Calculated properties

Within HSE, CaRhN (space group P4/mmm) (remark: doubtful: it includes the strain energy of another functional's geometry) is found to have a formation energy from the elements of -0.60 eV/atom. Ag<sub>2</sub>HgGeS<sub>3</sub>Te (space group Cm) was studied in DFT-LDA, where its formation energy from the elements equals -0.22 eV/atom. TiNi2Si (space group P63/mmc) was studied in SCAN, where its formation energy from the elements equals -0.75 eV/atom. Cd<sub>2</sub>BaP<sub>2</sub> (space group I4/mmm) was studied in PET-OMAD-S (machine-learned potential), where its formation energy from the elements equals -0.54 eV/atom. Pb<sub>5</sub>ZnSe<sub>2</sub>Te<sub>4</sub> (space group P3m1) was studied in vdW-DF-C09, where its formation energy from the elements equals -0.18 eV/atom. Within GGA-PBEsol, Lu<sub>2</sub>Ga<sub>2</sub>SiGe<sub>3</sub>O<sub>14</sub> (space group C2/m) is found to have a formation energy from the elements of -2.30 eV/atom. ScTi5 (space group P-62m) was studied in r2SCAN+SOC, where its formation energy from the elements equals 0.03 eV/atom. Within r2SCAN+SOC, SrPdSi3 (space group I4mm) is found to have a formation energy from the elements of -0.53 eV/atom. CaAsH (space group P2<sub>1</sub>/m) was studied in r²SCAN, where its formation energy from the elements equals -0.83 eV/atom. Within mBEEF, BiAsTe<sub>3</sub> (space group Cm) (remark: doubtful: it includes the strain energy of another functional's geometry) is found to have a formation energy from the elements of -0.06 eV/atom. Within HSE, Al<sub>2</sub>W<sub>5</sub> (space group R-3m) is found to have a formation energy from the elements of 0.11 eV/atom. Ge<sub>2</sub>Te<sub>3</sub>Se (space group Cm) was studied in HSE06+D3(BJ), where its formation energy from the elements equals -0.02 eV/atom.